{"compound": "titanium vanadium oxide (TiVO4)", "space_group": "Pc, monoclinic", "method": "GGA-PBE", "shortest bond length from V to its first coordination sphere [angstrom]": 1.839, "longest V bond length in the first coordination shell [angstrom]": 2.039}